Calculated properties

Task: estimate the HSE result for the N–vacancy complex (NO–VLa) in A-lanthanum oxide (charge -3, spin 1/2, on the O site with 6 La at a mean 2.73 Å, about C1 symmetry, nucleus: O with 4 La at 2.36 to 2.44 Å, 4.72 Å from the atom with the most spin).
Answer: ¹⁷O HFC principal value A_ii (lowest in magnitude) -6.28 MHz, intermediate-magnitude principal value of the ¹⁷O hyperfine tensor -6.31 MHz, ¹⁷O HFC principal value A_ii (greatest in magnitude) -16.3 MHz and core-polarization contribution to the ¹⁷O isotropic hyperfine coupling constant 2.68 MHz

Q: What does HSE give for the Lu–Y complex (LuHf–YHf) in baddeleyite-type hafnium oxide (charge -1, spin 1/2, about C1 symmetry, nucleus: O with 2 Hf at 2.00 to 2.09 Å and 1 Lu at 2.16 Å, 2.78 Å from the atom with the most spin) (remark: this charge is never the stable one)?
A: The ¹⁷O HFC principal value A_ii (lowest in magnitude) is -1.28 MHz, the intermediate-magnitude principal value of the ¹⁷O hyperfine tensor is -1.40 MHz, the ¹⁷O HFC principal value A_ii (greatest in magnitude) is -19.5 MHz and the core-polarization contribution to the ¹⁷O isotropic hyperfine coupling constant is 4.93 MHz.

Task: estimate the HSE result for the Al–W complex (AlZr–WHf) in HZO (Pc) (polar orthorhombic phase, Hf and Zr in alternate (001) planes, charge -1, spin 1, about C1 symmetry, nucleus: O with 1 W at 2.05 Å, 1 Al at 2.08 Å, 1 Zr at 2.11 Å and 1 Hf at 2.24 Å, 2.05 Å from the atom with the most spin).
Answer: ¹⁷O HFC principal value A_ii (lowest in magnitude) -0.19 MHz, intermediate-magnitude principal value of the ¹⁷O hyperfine tensor -2.76 MHz, ¹⁷O HFC principal value A_ii (greatest in magnitude) 6.27 MHz and core-polarization contribution to the ¹⁷O isotropic hyperfine coupling constant 1.27 MHz